According to r2SCAN+rVV10//rev-vdW-DF2, Ti(CH3CH(CH3)O)(NH2)* + H* → Ti(NH2)* + CH3CH(CH3)OH* on the N/Ti-terminated TiN(100) surface (remark: the same calculation in rev-vdW-DF2 missed its lab check) has a reaction barrier referenced to the separately adsorbed reactants of 2.55 eV.

According to r²SCAN, V(Nb)-mediated Co(Nb) diffusion in bcc niobium metal (path: the lowest for long-range travel) (remark: an unconfirmed saddle) has an activation energy for migration of 1.42 eV.

According to transition-state theory on optB88-vdW//r2SCAN+rVV10, thiophene adsorbed on a-Si3N4 with 4.3 NH2/nm² and 4.3 NH/nm² (supercell area 1.16 nm², p_gas = 10 Pa) (remark: not checked against measurements; one patch of a glass that a learned potential made; the slab has a lower form) has a log10 of the equilibrium fractional coverage of the molecular (non-dissociated) precursor state at 250 °C, ignoring its reactions of -6.4.

According to r2SCAN+rVV10, ZrO2:(Lu,Nb) in the polar Pca2₁ phase, on 3.12% and 3.12% of cation sites respectively (zero stress, single Zr30LuNbO64 SQS cell, homogeneous polarization switching with polar and spacer layers interchanged) has a mean anion displacement between the two polarization states, relative to the cations of 0.574 Å and an average dynamical charge per anion along the switching path of -1.97 e.